At the r2SCAN-D4//ωB97X-D3(BJ) level, the reactant complex of the gas-phase protolysis WOCl4 + HCOOH → WO(HCOO)Cl3 + HCl (singlet) (remark: not checked against measurements) shows an enthalpy at 298 K relative to the separated reactants of -68.3 kJ/mol.
According to DD-PBE0 on HSE06 geometries, a Tiᵢ center in baddeleyite-type HfO₂ (charge +1, spin 1/2, about Ci symmetry, nucleus: Ti with 6 O at 2.02 to 2.52 Å and 2 Hf at 2.51 Å, part of the defect and with the most spin) (remark: not checked against measurements) has a quadrupole coupling eQVzz/h of ⁴⁷Ti of 90.4 MHz.
At the r2SCAN level, a Ga atom (bonded to 4 O; 3.67 Å from the defect) at an O vacancy (charge +2; the missing O was bonded to 2 In and 2 Zn; nearest metals Zn at 2.4 Å, In at 2.4 Å, In at 2.4 Å, Zn at 2.9 Å and Zn at 3.4 Å) in amorphous In-Ga-Zn oxide (In:Ga:Zn = 1:1:4) (remark: not checked against measurements; a learned potential made the glass; without the cell's charged background, about 0.2 eV higher per unit of positive charge; with the core hole its sign may differ) shows an initial-state Ga 1s binding-energy shift (relative to its element's mean in the defect-free film) of -0.06 eV and an initial-state Ga 1s binding-energy shift (relative to the same atom without the defect) of 0.14 eV.
According to r2SCAN+rVV10, single Sn atom on free-standing monolayer 1H-WS₂ with one S of the top layer substituted by O (where it lands from above) (remark: this method missed its lab check) has a height above the sheet's mid-plane of 3.40 Å.
At the RPBE on rescaled r2SCAN geometries level, an unsupported nanowire of diameter 0.95 nm with its axis along [111], made of Al (space group No. 225) (31 atoms per repeat) (remark: not checked against measurements) shows an excess energy over the bulk crystal (0 K) of 0.412 eV/atom and an excess energy per nominal surface area (0 K) of 0.95 J/m².
At the TASK on r2SCAN+rVV10 geometries level, the Mo(110)/w-Al₀.₆₇Sc₀.₃₃N(0001)/Mo(110) capacitor in short circuit (8 cation planes thick, ordered alloy with zigzag chains of the rarer cation, bcc Mo strained to fit the film, abrupt single-domain model) (remark: not checked against measurements) shows an out-of-plane electric field in the film (negative if it opposes the polarization) of 2.3 MV/cm.
According to r2SCAN ΔSCF, Sr on Hf's site in HfZrO4 (space group Pc) (polar orthorhombic phase, Hf and Zr in alternate (001) planes, charge -2, atom: Hf with 7 O at 1.96 to 2.28 Å, 3.8 Å from the defect) (remark: such values missed their lab check, which had only other elements; the frozen core may make Hf's shifts 10 to 20% too large) has a core-level Hf 4f binding-energy shift (relative to the perfect crystal) of -0.43 eV, an initial-state part of the Hf 4f shift (relative to the perfect crystal) of -0.43 eV and a final-state (screening) part of the Hf 4f shift (relative to the perfect crystal) of 0.00 eV.
According to LAK + Boltzmann transport with a constant mean free path, Y₃AlC₃ (space group No. 51) (r2SCAN structure, axes b < a < c) (remark: not checked against measurements; without dispersion, so weakly bound layers or chains may lie too far apart) has a transverse orbital magnetoresistance Δρ/ρ (averaged over three axes, with field times mean free path at 100 T nm) of 0.77 %, a transverse orbital magnetoresistance Δρ/ρ (averaged over three axes, with field times mean free path at 1000 T nm) of 34 %, a longitudinal orbital magnetoresistance Δρ/ρ (averaged over three axes, with field times mean free path at 100 T nm) of 0.26 % and a longitudinal orbital magnetoresistance Δρ/ρ (averaged over three axes, with field times mean free path at 1000 T nm) of 6.3 %.